1. gaseous Ru(CH3O)2F3: r²SCAN-D4//ωB97X-D3(BJ) (remark: a ground state's spin is unsure) energy of the quartet relative to the doublet -17.1 kJ/mol